cubic Ni₃Ga (space group Pm3̄m, #221)
functional: r2SCAN meta-GGA
remark: metallic, and in good metals electrons carry most of the heat
bulk modulus divided by modulus of rigidity: 2.24
longitudinal sound velocity v_L: 5.94 km s⁻¹
transverse elastic wave velocity v_t: 3.14 km s⁻¹
Debye-averaged speed of sound: 3.51 km s⁻¹
Debye temperature: 469 K
minimum lattice contribution to the thermal conductivity: 1.4 W m-1 K-1